Calculated properties

compound, system, method, remark, distance between Ar and its nearest neighbor Ge in the +2 charge state [Å]
rutile germania, Ar_i center, DFT-HSE06, the guest may have taken a host atom's site, 2.26